TaNb2VO8 (#10) by PBE (remark: doubtful) -> cell parameter along the b axis 2.961 Å, shortest center-to-vertex distance in the V coordination polyhedron 1.978 Å, largest V–ligand distance in the first coordination shell 2.008 Å
CuSiO3 (Pmn21), at 2 GPa by r²SCAN (remark: doubtful) -> cell parameter along the b axis 4.319 Å
GeS, sheet by PBEsol (remark: doubtful) -> cell parameter along the b axis 4.030 Å
InNiAu2 (#47) by PBEsol (remark: doubtful: the k-mesh, or the interpolation on it, may be too coarse) -> cell parameter along the b axis 4.010 Å, cell length c 4.012 Å
Cu3AuO8 (#38) by PBE+D3(BJ) -> cell parameter along the b axis 2.903 Å, cell length c 9.904 Å, density 6.497 g/cm³, mean nearest-neighbor separation 1.916 Å, shortest center-to-vertex distance in the O coordination polyhedron 1.874 Å
CuAuO (#67) by PBE (remark: doubtful) -> cell parameter along the b axis 6.984 Å, mean bond length between the Au site and its 2 nearest neighbours 2.099 Å
GaCuBr4 (#12), uniaxial strain ∥ [010]: -0.5% by PBE+D3(BJ) -> cell parameter along the b axis 3.734 Å, cell length c 6.485 Å, density 5.086 g/cm³, mean nearest-neighbor separation 2.562 Å, shortest center-to-vertex distance in the Cu coordination polyhedron 2.638 Å, largest Cu–ligand distance in the first coordination shell 2.641 Å
Sn4Ge2Se3Te3 (#10), P = 8 GPa by r²SCAN (remark: doubtful: the k-mesh, or the interpolation on it, may be too coarse) -> cell parameter along the b axis 4.078 Å, cell length c 10.22 Å
MgCl2 (#72) by PBE+D3(BJ) (remark: doubtful) -> cell parameter along the b axis 7.674 Å
MoZrSe4, 2D slab, uniaxial strain ε_yy = +1%, y in-plane and ⊥ shortest lattice vector by PBEsol -> cell parameter along the b axis 6.067 Å
CoSbH3 (#63) by rev-vdW-DF2 (remark: doubtful) -> cell parameter along the b axis 13.61 Å
CuCl2, sheet, +1.5% uniaxial strain in its plane, at right angles to a shortest lattice vector by PBE -> cell parameter along the b axis 7.791 Å, mean nearest-neighbor separation 2.276 Å, geometric thickness (center to center of the outermost atoms) 2.764 Å, shortest center-to-vertex distance in the Cu coordination polyhedron 2.276 Å, largest Cu–ligand distance in the first coordination shell 2.276 Å, lateral strain ε_lat (in-plane) -0.070 %
NiPd3Si8 (#65) by LDA (remark: doubtful) -> cell parameter along the b axis 11.53 Å
SnO (#31), uniaxial strain ∥ [001]: -1% by PBE+D3(BJ) (remark: doubtful) -> cell parameter along the b axis 5.738 Å, cell length c 3.829 Å, largest O–ligand distance in the first coordination shell 2.171 Å
MoHfO5 (#12), uniaxial strain ∥ [100]: -1.6% by PBEsol (remark: doubtful) -> cell parameter along the b axis 7.677 Å, cell length c 7.170 Å, density 5.910 g/cm³, shortest center-to-vertex distance in the Mo coordination polyhedron 1.762 Å, largest Mo–ligand distance in the first coordination shell 2.024 Å, mean ε_trans 1.403 %
Ge2OF2 (C2/m), -0.5% biaxial strain in the (001) plane by r²SCAN+rVV10 (remark: doubtful: two programs disagree under rev-vdW-DF2) -> cell parameter along the b axis 7.632 Å, mean nearest-neighbor separation 1.913 Å, largest Ge–ligand distance in the first coordination shell 1.927 Å
TaTiGe2 (#38) by PBEsol (remark: doubtful) -> cell parameter along the b axis 2.998 Å
TiBaO3 (#6) by PBEsol -> cell parameter along the b axis 3.967 Å, density 6.044 g/cm³, interaxial angle β in the conventional cell 90.02 deg [observed: TiBaO3 (tetragonal, P4mm): density = 6.02 g/cm³ (calculated from crystal structure)]
TeSe5 (#5) by PBE (remark: doubtful) -> cell parameter along the b axis 4.376 Å
Bi2TlRbO4 (#5), uniaxial strain ∥ [100]: -2% by PBE (remark: doubtful) -> cell parameter along the b axis 10.30 Å, cell length c 5.883 Å
AuBr, 2D slab by PBE (remark: doubtful) -> cell parameter along the b axis 6.254 Å, mean nearest-neighbor separation 2.503 Å
Se5S (P1) by r²SCAN+D3(BJ) -> cell parameter along the b axis 6.503 Å, cell length c 6.563 Å, density 4.417 g/cm³, mean nearest-neighbor separation 2.303 Å, shortest center-to-vertex distance in the S coordination polyhedron 2.229 Å, largest S–ligand distance in the first coordination shell 2.234 Å
Sb2O4Se (#12), P = 6 GPa by PBEsol (remark: doubtful) -> cell parameter along the b axis 7.642 Å, cell length c 5.427 Å, mean nearest-neighbor separation 1.997 Å, mean bond length between the Sb site and its 4 nearest neighbours 1.917 Å
Ga2ZnLi (#10) by r²SCAN (remark: doubtful) -> cell parameter along the b axis 5.627 Å
CuLiB2C2 (#44) by PBEsol (remark: doubtful) -> cell parameter along the b axis 14.76 Å
AgCoRu2 (#47) by PBE (remark: doubtful) -> cell parameter along the b axis 3.688 Å, cell length c 5.784 Å